Computed values

According to PBEsol, Pt on Ge's site in zinc-blende GeSi in F-43m (ordered model, neutral) (remark: rough, as its electronic state depends on the k-points; rough, as an atom is too loosely held to be harmonic; the force constants are rough) has a stretching force constant between Pt and Si (the 4 nearest Si) of 8.9 eV/Å².